We ran r²SCAN+rVV10 on Cu2HfSe3 (C2/m) and found that its net magnetization is 0.00 μ_B/atom.

We ran r²SCAN+rVV10 on HfTi4N4 (C2/m) and found that its net magnetization is 0.00 μ_B/atom.